At the DFT-r2SCAN level, triclinic AgAu₅In₄Sb₄ in P-1, no. 2 (at 6 GPa) shows a lattice parameter a of 6.724 Å, a unit cell dimension b of 6.753 Å, a unit-cell parameter c of 7.930 Å, a ρ of 10.76 g/cc, an average nearest-neighbor distance of 2.696 Å and a distance from indium to the closest atom in its first coordination shell of 2.714 Å.